Computed values

* rhombohedral Au4Ta4C3 (R-3m, #166): r2SCAN meta-GGA bulk modulus 219 GPa
* orthorhombic InPt4Nd (C2221, #20), NM calculation: r2SCAN meta-GGA atomic volume 19 A^3/atom
* triclinic Zr11Lu12PO41N (P1, #1): r2SCAN meta-GGA net magnetic moment μ 0.0 μ_B/atom
* Ag2SiS3 (Cc): r²SCAN+rVV10 net magnetic moment μ 0.0 μ_B/atom
* half-Heusler PdYSb: r2SCAN meta-GGA atomic volume 24 A^3/atom
* trigonal Al5GaZn4S12 (P3m1, #156): HSE06 hybrid DFT ΔEf -0.9 eV/atom
* monoclinic W3Se10 (C2, #5): HSE06 hybrid DFT calculated electronic band gap 1.9 eV
* trigonal Ga2Li3N3 (P3m1, #156): HSE06 hybrid DFT atomic volume 10 A^3/atom
* monoclinic ZrTe2O6 (P21/c, #14): r2SCAN meta-GGA ΔEf -1.9 eV/atom
* monoclinic SnSr2Ba2Te5 (C2, #5): HSE06 hybrid DFT net magnetic moment μ 0.0 μ_B/atom
* hexagonal NaGeP (P63mc, #186): r2SCAN meta-GGA calculated density 3.25 g/cm^3, ΔE vs. competing phases -11 meV/atom, atomisation energy per atom 3.15 eV/atom
* orthorhombic Sn16Ti8O47S (Amm2, #38): HSE06 hybrid DFT calculated electronic band gap 2.6 eV
* cubic TiNa8As4 (Fd-3m, #227): r2SCAN meta-GGA atomic volume 25 A^3/atom
* β-PbO2 (P42/mnm), (110) surface: r2SCAN meta-GGA E_vac − E_VBM 7.8 eV
* ilmenite-type MgSnO3 (R-3): HSE06 hybrid DFT calculated Eg (direct) 4.76 eV
* monoclinic Ge3O7H2 (C2, #5): r²SCAN+rVV10 net magnetic moment μ 0.0 μ_B/atom